r2SCAN+rVV10 predicts that amorphous 36Ta2O5·24Al2O3·40ZrO2 (remark: a learned potential made the glass) has a density of 6.038 g/cm³, a Young's modulus of 110 GPa, a mean coordination of the cations of 5.49, a mean bond length of 1.971 Å and a formation energy of -3.21 eV/atom.